scalar-relativistic r2SCAN gives an isolated pair of neutral Y and Cs atoms (lowest electronic state found, the interaction energy over the bare nuclei's repulsion) (remark: not checked against measurements) a screening function (0.8 Å apart) of 0.0164, a screening function (0.9 Å apart) of 0.0119, a screening function (1 Å apart) of 0.00896, a screening function (1.1 Å apart) of 0.00683, a screening function (1.2 Å apart) of 0.00522 and a screening function (1.3 Å apart) of 0.00401.
scalar-relativistic r2SCAN gives the isolated neutral O–Ge diatomic system (lowest state found, φ defined by V(r) = (Z_1Z_2e²/4πε_0r)φ(r)) (remark: not checked against measurements) a screening function (0.45 Å apart) of 0.0855, a screening function (0.5 Å apart) of 0.0690, a screening function (0.6 Å apart) of 0.0464, a screening function (0.7 Å apart) of 0.0321, a screening function (0.8 Å apart) of 0.0223 and a screening function (0.9 Å apart) of 0.0143.
scalar-relativistic r2SCAN predicts that an isolated pair of neutral Zn and Pt atoms (lowest electronic state found, the interaction energy over the bare nuclei's repulsion) (remark: not checked against measurements) has a screening function (0.35 Å apart) of 0.0846, a screening function (0.4 Å apart) of 0.0658, a screening function (0.45 Å apart) of 0.0521, a screening function (0.5 Å apart) of 0.0416, a screening function (0.6 Å apart) of 0.0262 and a screening function (0.7 Å apart) of 0.0167.
scalar-relativistic r2SCAN gives the isolated neutral Mn–Hf diatomic system (lowest state found, φ defined by V(r) = (Z_1Z_2e²/4πε_0r)φ(r)) (remark: not checked against measurements; lacks spin-orbit coupling, which matters here) a screening function (1.6 Å apart) of 0.000152, a screening function (1.8 Å apart) of -3.22e-05 and a screening function (2 Å apart) of -8.72e-05.
scalar-relativistic r2SCAN gives a single gas-phase pair of neutral Ge atoms (lowest state found, φ defined by V(r) = (Z_1Z_2e²/4πε_0r)φ(r)) (remark: not checked against measurements) a screening function (0.6 Å apart) of 0.0366, a screening function (0.7 Å apart) of 0.0251, a screening function (0.8 Å apart) of 0.0161, a screening function (0.9 Å apart) of 0.0104, a screening function (1 Å apart) of 0.00692 and a screening function (1.1 Å apart) of 0.00467.
scalar-relativistic r2SCAN predicts that the isolated neutral Sr–Sn diatomic system (lowest state found, φ defined by V(r) = (Z_1Z_2e²/4πε_0r)φ(r)) (remark: not checked against measurements) has a screening function (1.3 Å apart) of 0.00345, a screening function (1.4 Å apart) of 0.00257, a screening function (1.5 Å apart) of 0.00191, a screening function (1.6 Å apart) of 0.00141, a screening function (1.8 Å apart) of 0.000759 and a screening function (2 Å apart) of 0.000399.
scalar-relativistic r2SCAN predicts that an isolated pair of neutral Ti and V atoms (lowest electronic state found, the interaction energy over the bare nuclei's repulsion) (remark: not checked against measurements) has a screening function (0.2 Å apart) of 0.263, a screening function (0.25 Å apart) of 0.205, a screening function (0.3 Å apart) of 0.159, a screening function (0.35 Å apart) of 0.124, a screening function (0.4 Å apart) of 0.0989 and a screening function (0.45 Å apart) of 0.0803.
scalar-relativistic r2SCAN predicts that the isolated neutral V–Y diatomic system (lowest state found, φ defined by V(r) = (Z_1Z_2e²/4πε_0r)φ(r)) (remark: not checked against measurements; r2SCAN's free V atom has a configuration that isn't the lowest in CCSD(T)) has a screening function (1.5 Å apart) of 0.00108, a screening function (1.6 Å apart) of 0.000605, a screening function (1.8 Å apart) of 0.000109, a screening function (2 Å apart) of -0.000108 and a screening function (2.2 Å apart) of -0.000206.